- ordered CdTe0.25S0.75 (No. 160): r2SCAN+rVV10 κ_L along the highest-κ direction at 300 K (r2SCAN, BTE) 4.34 W m-1 K-1